{"compound": "ScN", "space_group": "Fm-3m", "system": "+1% uniaxial strain along [111]", "method": "MACE-MPA-0 (machine-learned potential)", "energy relative to the unstrained cell [meV/atom]": 1.452, "uniaxial stress, positive in tension [GPa]": 4.039}
{"compound": "Ag1 Na3 O1", "space_group": "Pm-3m", "system": "-0.8% (001) biaxial strain", "method": "DFT (PBEsol)", "energy relative to the unstrained cell [meV/atom]": 0.642, "mean in-plane stress, positive in tension [GPa]": -0.572}
{"compound": "ordered In0.25Ga0.5Al0.25P", "space_group": "Pm", "system": "+2% strain along [001], no Poisson relaxation", "method": "MACE-MPA-0 (machine-learned potential)", "energy relative to the unstrained cell [meV/atom]": 3.609, "uniaxial stress, positive in tension [GPa]": 2.554}
{"compound": "silica", "space_group": "Ima2", "system": "+2% (001) biaxial strain", "method": "non-SCC DFTB (tight binding)", "energy relative to the unstrained cell [meV/atom]": 5.880, "mean in-plane stress, positive in tension [GPa]": 2.783}
{"compound": "Sr2GaTaO6", "space_group": "Fm-3m", "system": "+3% biaxial strain in the (110) plane, other dimensions held", "method": "DFT (PBEsol)", "energy relative to the unstrained cell [meV/atom]": 25.63, "mean in-plane stress, positive in tension [GPa]": 10.71}
{"compound": "Ag2S", "space_group": "Cmcm", "system": "-1.5% biaxial strain in the (001) plane", "method": "DFT-LDA", "energy relative to the unstrained cell [meV/atom]": 3.075, "mean in-plane stress, positive in tension [GPa]": -1.859}
{"compound": "ordered W0.5Mo0.5", "space_group": "Cmmm", "system": "-4.5% (001) biaxial strain", "method": "PET-OMat-S (machine-learned potential)", "energy relative to the unstrained cell [meV/atom]": 109.7, "mean in-plane stress, positive in tension [GPa]": -26.94}
{"compound": "PtCuAl3", "space_group": "P3m1", "system": "+2% biaxial strain in the (0001) plane", "method": "EAM (force field)", "energy relative to the unstrained cell [meV/atom]": 5.424, "mean in-plane stress, positive in tension [GPa]": 2.627}
{"compound": "Ba1 Mo6 S8", "space_group": "R-3", "system": "-1% (0001) biaxial strain", "method": "MACE-MPA-0 (machine-learned potential)", "energy relative to the unstrained cell [meV/atom]": 1.074, "mean in-plane stress, positive in tension [GPa]": -0.892}
{"compound": "Al2 N1 P1", "space_group": "P3m1", "system": "(0001) plane strained biaxially by +1.5%, remaining dimensions unchanged", "method": "DFT (PBE)", "energy relative to the unstrained cell [meV/atom]": 5.038, "mean in-plane stress, positive in tension [GPa]": 3.621}
{"compound": "Au10InBi", "space_group": "C2", "system": "-1.5% biaxial strain in the (100) plane", "method": "PET-OMat-S (machine-learned potential)", "energy relative to the unstrained cell [meV/atom]": 2.214, "mean in-plane stress, positive in tension [GPa]": -1.282}
{"compound": "ScTaGa2As2", "space_group": "F222", "system": "+0.5% biaxial strain in the (100) plane", "method": "SevenNet-l3i5 (machine-learned potential)", "energy relative to the unstrained cell [meV/atom]": 0.431, "mean in-plane stress, positive in tension [GPa]": 0.775}
{"compound": "SnGe2N4", "space_group": "P21/m", "system": "-1.5% biaxial strain in the (100) plane, other dimensions held", "method": "MACE-MPA-0 (machine-learned potential)", "energy relative to the unstrained cell [meV/atom]": 7.655, "mean in-plane stress, positive in tension [GPa]": -6.019}
{"compound": "Na3 Pb2", "space_group": "C2/m", "system": "+1.5% shear, axes [001] and [010]", "method": "PET-OMat-S (machine-learned potential)", "energy relative to the unstrained cell [meV/atom]": 0.128, "shear stress [GPa]": 0.121}
{"compound": "As2 Hg1 O6", "space_group": "P-31m", "system": "+1.5% (0001) biaxial strain", "method": "PET-OMat-S (machine-learned potential)", "energy relative to the unstrained cell [meV/atom]": 5.670, "mean in-plane stress, positive in tension [GPa]": 4.939}
{"compound": "ordered Si0.5Ge0.25Sn0.25", "space_group": "Cm", "system": "-0.5% strain applied along the [100] axis", "method": "GFN1-xTB (tight binding)", "energy relative to the unstrained cell [meV/atom]": 0.085, "uniaxial stress, positive in tension [GPa]": -0.304}
{"compound": "ordered GaP0.5As0.25Sb0.25", "space_group": "Cm", "system": "+1.5% shear, axes [100] and [010]", "method": "DFT (PBE)", "energy relative to the unstrained cell [meV/atom]": 0.533, "shear stress [GPa]": 0.490}
{"compound": "cassiterite (tin dioxide)", "system": "(001) plane strained biaxially by +1.6%, remaining dimensions unchanged", "method": "MACE-MPA-0 (machine-learned potential)", "energy relative to the unstrained cell [meV/atom]": 6.802, "mean in-plane stress, positive in tension [GPa]": 5.202}
{"compound": "ordered Zr0.25Ti0.75N", "space_group": "Cmmm", "system": "+2% strain applied along the [100] axis", "method": "CHGNet 0.3.0 (machine-learned potential)", "energy relative to the unstrained cell [meV/atom]": 2.038, "uniaxial stress, positive in tension [GPa]": 3.285}
{"compound": "ordered In0.5Al0.5As0.5Sb0.5", "space_group": "Pmm2", "system": "-1.5% (100) biaxial strain", "method": "PET-OMAD-S (machine-learned potential)", "energy relative to the unstrained cell [meV/atom]": 3.703, "mean in-plane stress, positive in tension [GPa]": -1.405}
{"compound": "2H-silicon carbide", "space_group": "P63mc", "system": "-0.5% (0001) biaxial strain", "method": "DFT (PBE)", "energy relative to the unstrained cell [meV/atom]": 0.995, "mean in-plane stress, positive in tension [GPa]": -2.991}
{"compound": "In2GaAlO6", "space_group": "Cm", "system": "-0.5% biaxial strain in the (100) plane", "method": "MACE-MPA-0+D3(BJ) (machine-learned potential)", "energy relative to the unstrained cell [meV/atom]": 0.356, "mean in-plane stress, positive in tension [GPa]": -0.972}
{"compound": "Cd2 Mg1 Se3", "space_group": "P3m1", "system": "+3% strain applied along the [1-100] axis", "method": "DFT (PBE)", "remark": "doubtful: it includes the strain energy of another functional's geometry", "energy relative to the unstrained cell [meV/atom]": -0.520}
{"compound": "Co2 Fe5 Ni2 Pd1", "space_group": "P4/mmm", "system": "-0.75% strain applied along the [001] axis", "method": "EAM (force field)", "remark": "doubtful: it relaxed to a cell whose proportions differ from the given one's by over 8%", "energy relative to the unstrained cell [meV/atom]": 0.082, "uniaxial stress, positive in tension [GPa]": -0.309}
{"compound": "Fe1 Ni2 Ti2 Zr1", "space_group": "P21/m", "system": "(001) plane strained biaxially by +2%, remaining dimensions unchanged", "method": "PET-OMAD-S (machine-learned potential)", "energy relative to the unstrained cell [meV/atom]": 11.39, "mean in-plane stress, positive in tension [GPa]": 6.217}
{"compound": "indium antimonide-I", "system": "+0.8% strain applied along the [111] axis", "method": "CHGNet 0.3.0+D3(BJ) (machine-learned potential)", "energy relative to the unstrained cell [meV/atom]": -0.036, "uniaxial stress, positive in tension [GPa]": -0.042}
{"compound": "CoNi3Si8", "space_group": "R-3m", "system": "+1% uniaxial strain along [100]", "method": "GFN1-xTB (tight binding)", "energy relative to the unstrained cell [meV/atom]": 0.268, "uniaxial stress, positive in tension [GPa]": 0.552}
{"compound": "Ge4 Si2 Ta3", "space_group": "C222", "system": "+2% strain applied along the [001] axis", "method": "DFT (PBEsol)", "remark": "doubtful", "energy relative to the unstrained cell [meV/atom]": 7.521}
{"compound": "tetragonal indium monotelluride", "space_group": "I4/mcm", "system": "+4.5% shear, axes [100] and [001]", "method": "DFT (PBE)", "energy relative to the unstrained cell [meV/atom]": 2.529, "shear stress [GPa]": 0.532}
{"compound": "Ag2ClBr", "space_group": "R-3m", "system": "+3% biaxial strain in the (0001) plane, other dimensions held", "method": "revPBE+D3(BJ)", "energy relative to the unstrained cell [meV/atom]": 11.63, "mean in-plane stress, positive in tension [GPa]": 2.612}
{"compound": "strontium stannate", "space_group": "Imma", "system": "+0.75% (001) biaxial strain", "method": "PBE+D3(BJ)", "energy relative to the unstrained cell [meV/atom]": 1.184, "mean in-plane stress, positive in tension [GPa]": 1.805}
{"compound": "In4 O4 S1 Se1", "space_group": "P-6m2", "system": "(0001) plane strained biaxially by +1%, remaining dimensions unchanged", "method": "r2SCAN meta-GGA", "energy relative to the unstrained cell [meV/atom]": 2.630, "mean in-plane stress, positive in tension [GPa]": 2.868}